DFT results

[Pb(HPO₄)(H₂O)₅](aq), pentagonal pyramidal, singlet, ligand bound by 1 phosphoryl O, protonated at phosphoryl O; ligand, in any protonation state: phosphate; ωB97M-V/SMD//B3LYP-D4 with 12 explicit outer waters; total IAO charge of the explicit outer hydration shell -0.13 e
aqueous [La(H3SiO4)2(H2O)6]⁺, square antiprismatic, singlet, ligand bound by 2 O, protonated at O ×6; ligand, in any protonation state: silicate; ωB97M-V/SMD//B3LYP-D4 with 12 explicit outer waters; total IAO charge of the explicit outer hydration shell 0.23 e
aqueous [MoO(C2H4NO2)(OH)2(H2O)], octahedral, doublet, ligand bound by 1 amine N and 1 carboxyl O; ligand, in any protonation state: glycinate; ωB97M-V/SMD//B3LYP-D4 with 12 explicit outer waters; total IAO charge of the explicit outer hydration shell -0.01 e
aqueous [Pb(HO2)3]⁻, trigonal pyramidal, singlet, ligand bound by 3 O, protonated at O ×3; ligand, in any protonation state: peroxide; ωB97M-V/SMD//B3LYP-D4 with 12 explicit outer waters; total IAO charge of the explicit outer hydration shell -0.48 e